amorphous Ga0.45Sn0.29Zn0.26O1.52 by r2SCAN+rVV10 (remark: a learned potential made the glass) -> volumetric mass density 5.864 g/cm^3, modulus of elasticity 111 GPa, avg. CN of cations 4.96, average bond length d_avg 1.982 Å, per-atom formation energy -1.82 eV atom⁻¹
amorphous In43Sn30Ge16Ga11 oxide by r2SCAN+rVV10 (remark: a learned potential made the glass) -> volumetric mass density 6.337 g/cm^3, modulus of elasticity 108 GPa, avg. CN of cations 5.49, average bond length d_avg 2.062 Å, per-atom formation energy -1.79 eV atom⁻¹
amorphous Zr66Hf28La6 oxynitride with 17% N by r2SCAN+rVV10 (remark: a learned potential made the glass) -> volumetric mass density 6.673 g/cm^3, modulus of elasticity 144 GPa, avg. CN of cations 6.22, average bond length d_avg 2.153 Å, per-atom formation energy -3.32 eV atom⁻¹
amorphous In0.08Ge0.2Se0.72 by r2SCAN+rVV10 (remark: a learned potential made the glass) -> volumetric mass density 4.432 g/cm^3, modulus of elasticity 17.2 GPa, mean coordination number ⟨r⟩ 2.67, average bond length d_avg 2.443 Å, per-atom formation energy -0.223 eV atom⁻¹